First-principles data

one NH3 molecule on suspended monolayer h-BN containing an 16-atom pore of four rings fused as in pyrene, edged by 10 atoms each terminated with one H, through-sheet diffusion saddle point, relaxed defect differs above and below, one side chosen as upper by r²SCAN+rVV10 => height of its centre of mass above the sheet's mid-plane 0.02 Å, lateral dist. from CoM to defect center 0.88 angstrom, acute angle between the line from the molecule's N to the mean of its H and the sheet's normal 89 degrees, net Bader charge on the molecule 0.02 e, smallest separation between nitrogen in the molecule and hydrogen in the sheet 2.36 angstrom, shortest distance from the molecule's H to the sheet's H 2.32 angstrom